First-principles data

SevenNet-l3i5 (machine-learned potential) gives a neutral sulfur vacancy (V_S) (site 2 of 3) in La3CdAlS7 (space group P63) (24-atom cell, μi = μi(pure element)) a formation energy of 2.73 eV.
DFT (r2SCAN) gives a neutral niobium vacancy (V_Nb) in Ti4NbC3N2 (space group R-3m) (40-atom cell, μi = μi(pure element)) a formation energy of 5.73 eV.
DFT (r2SCAN) predicts that a neutral palladium vacancy (V_Pd) in PtPd6Cu (space group Fm-3m) (32-atom cell, μi = μi(pure element)) (remark: doubtful) has a formation energy of 1.18 eV.
r2SCAN+SOC gives a neutral palladium vacancy (V_Pd) in Mg2PdZn5 (space group I4/mmm) (32-atom cell, μi = μi(pure element)) (remark: doubtful: it includes the strain energy of another functional's geometry) a formation energy of 1.76 eV.